DFT-r2SCAN predicts that Ba6Na2CdIn3 in Immm, No. 71 (remark: doubtful: it includes the strain energy of another functional's geometry) has an energy of mixing from Ba2CdIn and Ba2NaIn in the Fm-3m structure of -8.711 meV/atom.